DFT results

We ran r2SCAN on ScInAs2O8 [I-4m2, #119] (remark: signs depend on the cell's orientation) and found that its ionic contribution to the electro-optic coefficient r51 is -1.51 pm/V and its ionic contribution to the electro-optic coefficient r13 is -0.34 pm/V.
When CuGeON [Pmc21] is calculated with r2SCAN (remark: signs depend on the cell's orientation), the ionic contribution to the electro-optic coefficient r23 is 0.45 pm/V, the ionic contribution to the electro-optic coefficient r33 is 0.03 pm/V, the ionic contribution to the electro-optic coefficient r42 is -0.12 pm/V, the ionic contribution to the electro-optic coefficient r51 is 0.02 pm/V and the ionic contribution to the electro-optic coefficient r13 is -0.04 pm/V.